With LDA, we obtain for a (110)-oriented surface of CaSc$_4$Ni$_5$ (P4/mmm) (thickness t = 9.0 Å) (remark: doubtful: it includes the strain energy of another functional's geometry) a surface formation energy of 1.40 J/m².